Computed values

## hexagonal Zr2Re12P7 (space group P-6)
PBEsol results
formation energy from the elements: -0.33 eV atom⁻¹

## rhombohedral ScCl3 (space group R-3)
r2SCAN+rVV10 results
mass density: 2.46 g/cm3
decomposition energy (negative if stable): -741 meV/atom
cohesive energy (E_coh): 4.55 eV atom⁻¹
experiment: density 2.39 g/cm³ (rhombohedral, 298 K, X-ray density), cohesive energy 4.45 eV per atom (heats of formation)